Calculated properties

formula, case, functional, remark, piezoelectrically stiffened longitudinal sound velocity along the c axis [km s⁻¹]
Gd-doped wurtzite AlN with Gd on 8.33% of cation sites, "(0001) film, in-plane biaxial strain 0%, a single quasi-random Al44Gd4N48 configuration", DFT-LDA, not checked against measurements, 9.41